formula; space group; method; result
C6H6CoNO3P; P-1, #2; r2SCAN+rVV10; "electrons per atom (filled shells, C 2p) 2.7; band centre from the valence band top (filled shells, C 2p) -5.83 eV; electrons per atom (filled shells, P 3p) 1.2; band centre from the valence band top (filled shells, P 3p) -6.55 eV; electrons per atom (filled shells, O 2p) 5.1; band centre from the valence band top (filled shells, O 2p) -4.40 eV"
Sc5Sb3N; P63/mcm, #193; r2SCAN; "electrons per atom (filled shells, Sc 3d) 1.9; band centre from the Fermi level (filled shells, Sc 3d) -2.45 eV; electrons per atom (filled shells, Sb 5s) 1.6; band centre from the Fermi level (filled shells, Sb 5s) -10.33 eV; electrons per atom (filled shells, Sb 5p) 3.9; band centre from the Fermi level (filled shells, Sb 5p) -3.59 eV"
Ga2MoO6; P42/mnm, #136; r2SCAN; "electrons per atom (filled shells, O 2p) 4.8; band centre from the valence band top (filled shells, O 2p) -2.87 eV"
YScZn2Sn2; P63/mmc; r2SCAN; "electrons per atom (filled shells, Y 4d) 2.6; band centre from the Fermi level (filled shells, Y 4d) -2.59 eV; electrons per atom (filled shells, Sc 3d) 1.9; band centre from the Fermi level (filled shells, Sc 3d) -1.99 eV; electrons per atom (filled shells, Zn 3d) 9.9; band centre from the Fermi level (filled shells, Zn 3d) -8.01 eV"
ScTi2Zn9; R-3m; r2SCAN; "electrons per atom (filled shells, Sc 3d) 2.2; band centre from the Fermi level (filled shells, Sc 3d) -1.69 eV; electrons per atom (filled shells, Ti 3d) 3.2; band centre from the Fermi level (filled shells, Ti 3d) -1.29 eV; electrons per atom (filled shells, Zn 3d) 10; band centre from the Fermi level (filled shells, Zn 3d) -7.70 eV"
LaCu4Au; F-43m, #216; r2SCAN; "electrons per atom (filled shells, La 5d) 2.9; band centre from the Fermi level (filled shells, La 5d) -2.90 eV; electrons per atom (filled shells, La 4f) 0.2; band centre from the Fermi level (filled shells, La 4f) -2.54 eV; electrons per atom (filled shells, Cu 3d) 9.7; band centre from the Fermi level (filled shells, Cu 3d) -2.99 eV"
Ca10Pt7Ge3; P63/mcm; r2SCAN; "electrons per atom (filled shells, Pt 5d) 9.4; band centre from the Fermi level (filled shells, Pt 5d) -3.15 eV; electrons per atom (filled shells, Ge 4s) 1.6; band centre from the Fermi level (filled shells, Ge 4s) -8.80 eV; electrons per atom (filled shells, Ge 4p) 3.6; band centre from the Fermi level (filled shells, Ge 4p) -2.78 eV"
ordered RhGa0.5Al0.5; P4/mmm, #123; r2SCAN; "electrons per atom (filled shells, Rh 4d) 8.5; band centre from the Fermi level (filled shells, Rh 4d) -3.49 eV; electrons per atom (filled shells, Ga 4s) 1.0; band centre from the Fermi level (filled shells, Ga 4s) -8.52 eV; electrons per atom (filled shells, Ga 4p) 2.1; band centre from the Fermi level (filled shells, Ga 4p) -5.04 eV"
Tl2CaO2; R-3m, #166; r2SCAN+rVV10; "electrons per atom (filled shells, Tl 6s) 1.6; band centre from the valence band top (filled shells, Tl 6s) -3.80 eV; electrons per atom (filled shells, Tl 6p) 1.0; band centre from the valence band top (filled shells, Tl 6p) -2.70 eV; electrons per atom (filled shells, O 2p) 5.1; band centre from the valence band top (filled shells, O 2p) -1.76 eV"
Ag2GaTe3; Cc; r2SCAN+rVV10; "electrons per atom (filled shells, Ag 4d) 9.8; band centre from the Fermi level (filled shells, Ag 4d) -4.10 eV; electrons per atom (filled shells, Ga 4s) 1.2; band centre from the Fermi level (filled shells, Ga 4s) -7.09 eV; electrons per atom (filled shells, Ga 4p) 1.9; electrons per atom (filled shells, Te 5s) 1.7"
CaMn2(P2O7)2; P1, #1; r2SCAN+U; "electrons per atom (filled shells, Mn 3d) 4.9; band centre from the valence band top (filled shells, Mn 3d) -3.41 eV; electrons per atom (filled shells, P 3p) 1.1; band centre from the valence band top (filled shells, P 3p) -5.62 eV; electrons per atom (filled shells, O 2p) 5.1; band centre from the valence band top (filled shells, O 2p) -3.21 eV"
Y3Pd20Ge6; Fm-3m; r2SCAN; "electrons per atom (filled shells, Ge 4p) 2.8; band centre from the Fermi level (filled shells, Ge 4p) -4.25 eV"
MgMn4O8; P-1, #2; r2SCAN+U; "electrons per atom (filled shells, Mn 3d) 4.9; band centre from the valence band top (filled shells, Mn 3d) -4.29 eV; electrons per atom (filled shells, O 2p) 5.0; band centre from the valence band top (filled shells, O 2p) -3.80 eV"
Y3RuIr2In2Sn; Amm2, #38; r2SCAN; "electrons per atom (filled shells, Sn 5p) 2.7; band centre from the Fermi level (filled shells, Sn 5p) -3.20 eV"
KLiCe2Se4; Cmcm, #63; r2SCAN+rVV10; "electrons per atom (filled shells, K 3p) 6.0; band centre from the valence band top (filled shells, K 3p) -14.22 eV; electrons per atom (filled shells, Ce 5d) 1.8; electrons per atom (filled shells, Ce 4f) 1.2; band centre from the valence band top (filled shells, Ce 4f) -0.25 eV; electrons per atom (filled shells, Se 4p) 4.8"
PaTeClO6; Imma; r2SCAN; "electrons per atom (filled shells, Pa 6d) 1.5; band centre from the valence band top (filled shells, Pa 6d) -3.54 eV; electrons per atom (filled shells, Pa 5f) 1.5; band centre from the valence band top (filled shells, Pa 5f) -2.23 eV; electrons per atom (filled shells, Te 5s) 0.7; band centre from the valence band top (filled shells, Te 5s) -9.98 eV"
Nd3Cu4Ge4; Immm, #71; r2SCAN; "electrons per atom (filled shells, Ge 4p) 3.2; band centre from the Fermi level (filled shells, Ge 4p) -2.53 eV"
LiTl(NO3)2; C2/c, #15; r2SCAN; "electrons per atom (filled shells, O 2p) 4.5; band centre from the valence band top (filled shells, O 2p) -3.27 eV"
MnCo2ZnN; P4/mmm, #123; r2SCAN; "electrons per atom (filled shells, N 2p) 4.4; band centre from the Fermi level (filled shells, N 2p) -6.78 eV"
AcIF2; P-3m1, #164; r2SCAN+rVV10; "electrons per atom (filled shells, F 2p) 5.4; band centre from the valence band top (filled shells, F 2p) -4.89 eV"
Sc2Co3Ni; R-3m, #166; r2SCAN; "electrons per atom (filled shells, Sc 3d) 2.0; band centre from the Fermi level (filled shells, Sc 3d) -2.24 eV; electrons per atom (filled shells, Co 3d) 7.8; band centre from the Fermi level (filled shells, Co 3d) -2.48 eV; electrons per atom (filled shells, Ni 3d) 8.9; band centre from the Fermi level (filled shells, Ni 3d) -2.04 eV"
SrNiSiN; P4/nmm, #129; r2SCAN; "electrons per atom (filled shells, Ni 3d) 8.9; band centre from the Fermi level (filled shells, Ni 3d) -2.48 eV; electrons per atom (filled shells, Si 3p) 2.6; band centre from the Fermi level (filled shells, Si 3p) -4.02 eV; electrons per atom (filled shells, N 2p) 4.6; band centre from the Fermi level (filled shells, N 2p) -3.03 eV"
Ca2Ir2GaAl; Ibam, #72; r2SCAN; "electrons per atom (filled shells, Ir 5d) 8.5; band centre from the Fermi level (filled shells, Ir 5d) -2.38 eV; electrons per atom (filled shells, Ga 4s) 1.2; band centre from the Fermi level (filled shells, Ga 4s) -6.81 eV; electrons per atom (filled shells, Ga 4p) 2.2; band centre from the Fermi level (filled shells, Ga 4p) -3.80 eV"
Zr6Co16Al7; Fm-3m, #225; r2SCAN; "electrons per atom (filled shells, Zr 4d) 3.1; band centre from the Fermi level (filled shells, Zr 4d) -2.09 eV; electrons per atom (filled shells, Co 3d) 7.9; band centre from the Fermi level (filled shells, Co 3d) -2.05 eV; electrons per atom (filled shells, Al 3p) 2.6; band centre from the Fermi level (filled shells, Al 3p) -3.24 eV"
CsSrPS4; P21/m, #11; r2SCAN+rVV10; "electrons per atom (filled shells, Cs 5p) 6.0; band centre from the valence band top (filled shells, Cs 5p) -7.49 eV; electrons per atom (filled shells, P 3p) 2.8; electrons per atom (filled shells, S 3p) 4.9; band centre from the valence band top (filled shells, S 3p) -1.93 eV"
Ba2LaTaO6; Fm-3m, #225; r2SCAN; "electrons per atom (filled shells, Ba 5p) 5.9; band centre from the valence band top (filled shells, Ba 5p) -11.28 eV; electrons per atom (filled shells, La 5d) 1.4; band centre from the valence band top (filled shells, La 5d) -2.27 eV; electrons per atom (filled shells, La 4f) 0.3; band centre from the valence band top (filled shells, La 4f) -1.18 eV"
Sr2Pd3AlGe4; P-4m2, #115; r2SCAN; "electrons per atom (filled shells, Ge 4p) 3.1; band centre from the Fermi level (filled shells, Ge 4p) -2.98 eV"
CaNi3AgB; P6/mmm, #191; r2SCAN; "electrons per atom (filled shells, Ni 3d) 8.9; band centre from the Fermi level (filled shells, Ni 3d) -1.93 eV; electrons per atom (filled shells, Ag 4d) 9.8; band centre from the Fermi level (filled shells, Ag 4d) -5.17 eV; electrons per atom (filled shells, B 2p) 2.8; band centre from the Fermi level (filled shells, B 2p) -4.34 eV"
LaPdSb; P63/mmc, #194; r2SCAN+rVV10; "electrons per atom (filled shells, La 5d) 2.0; band centre from the Fermi level (filled shells, La 5d) -3.03 eV; electrons per atom (filled shells, La 4f) 0.2; band centre from the Fermi level (filled shells, La 4f) -2.18 eV; electrons per atom (filled shells, Pd 4d) 9.4; band centre from the Fermi level (filled shells, Pd 4d) -3.53 eV"
TaVTe3; C2/m, #12; r2SCAN+rVV10; "electrons per atom (filled shells, Ta 5d) 4.2; band centre from the Fermi level (filled shells, Ta 5d) -2.42 eV; electrons per atom (filled shells, V 3d) 3.9; band centre from the Fermi level (filled shells, V 3d) -1.93 eV; electrons per atom (filled shells, Te 5s) 1.8; band centre from the Fermi level (filled shells, Te 5s) -11.67 eV"
ordered SrIn0.5Al3.5; P-4m2, #115; r2SCAN; "electrons per atom (filled shells, In 5s) 1.0; band centre from the Fermi level (filled shells, In 5s) -6.30 eV; electrons per atom (filled shells, In 5p) 2.3; band centre from the Fermi level (filled shells, In 5p) -3.54 eV; electrons per atom (filled shells, Al 3p) 2.4; band centre from the Fermi level (filled shells, Al 3p) -3.13 eV"
MgIn2Ga9; P4/mmm; r2SCAN; "electrons per atom (filled shells, In 5s) 1.2; band centre from the Fermi level (filled shells, In 5s) -4.43 eV; electrons per atom (filled shells, In 5p) 1.6; band centre from the Fermi level (filled shells, In 5p) -3.97 eV; electrons per atom (filled shells, Ga 4s) 1.2; band centre from the Fermi level (filled shells, Ga 4s) -5.54 eV"